Task: estimate the r²SCAN+SOC result for Zr4PdHg (P4/mmm).
Answer: volume 21.2 Å³ per atom

Task: estimate the DFT (r2SCAN) result for tetragonal SrCuPb (I4$_{1}$md, #109) (on the lattice of SrCuGe).
Answer: mean distance to the nearest neighbour 2.718 Å and mean distance from the Pb site to its 3 nearest neighbours 2.469 Å